DFT results

film of cubic Rb₂O(111) on TiO₂(101) (P4₂/mnm) | r2SCAN+rVV10 with HSE06 band edges | valence band offset (film relative to the substrate): 2.23 eV | conduction band offset (film relative to the substrate): 1.60 eV
P-3m1 MgBr2(0001) on R-3m NaYS2(10-14), fit 4 | r2SCAN+rVV10 with HSE06 band edges | valence band offset (film relative to the substrate): -2.37 eV | conduction band offset (film relative to the substrate): -0.0905 eV
film of half-Heusler YPtSb(110) on rhombohedral NaYS₂(10-14) | r2SCAN+rVV10 with HSE06 band edges | valence band offset (film relative to the substrate): 2.75 eV | conduction band offset (film relative to the substrate): 0.210 eV
I41/amd ZrSiO4(110) on P41212 SiO2(101) | r2SCAN+rVV10 with HSE06 band edges | valence band offset (film relative to the substrate): 0.0442 eV | conduction band offset (film relative to the substrate): -1.02 eV
film of orthorhombic CaCl₂(100) on cubic Ge(100), lattice match 2 | r2SCAN+rVV10 with HSE06 band edges | valence band offset (film relative to the substrate): -3.99 eV | conduction band offset (film relative to the substrate): 2.39 eV
R3m InSe(0001) on I4/mmm Nd2O2Te(101) | r2SCAN+rVV10 with HSE06 band edges (remark: 4f levels left out) | valence band offset (film relative to the substrate): -1.65 eV | conduction band offset (film relative to the substrate): -2.70 eV
film of tetragonal La₂Pd₂O₅(111) on orthorhombic GeSe(100) | r2SCAN+rVV10 with HSE06 band edges | valence band offset (film relative to the substrate): -1.44 eV | conduction band offset (film relative to the substrate): 0.0859 eV
R-3 MgPdF6(11-20) on R-3m TlBiTe2(10-11) | r2SCAN+rVV10 with HSE06 band edges | valence band offset (film relative to the substrate): -3.49 eV | conduction band offset (film relative to the substrate): 0.548 eV
Fm-3m LuN(100) on P63/mmc WSe2(0001) | r2SCAN+rVV10 with HSE06 band edges | valence band offset (film relative to the substrate): 0.701 eV | conduction band offset (film relative to the substrate): 0.349 eV
film of orthorhombic KAs(001) on cubic InSb(100) | r2SCAN+rVV10 with HSE06 band edges | valence band offset (film relative to the substrate): -0.817 eV | conduction band offset (film relative to the substrate): 0.441 eV
film of cubic La₂O₃(110) on cubic NaBr(110) | r2SCAN+rVV10 with HSE06 band edges | valence band offset (film relative to the substrate): 1.01 eV | conduction band offset (film relative to the substrate): 0.584 eV
film of rhombohedral Fe₂O₃(0001) on hexagonal SrIn₂P₂(0001) | r2SCAN+rVV10 with HSE06 band edges | valence band offset (film relative to the substrate): -2.02 eV | conduction band offset (film relative to the substrate): 0.416 eV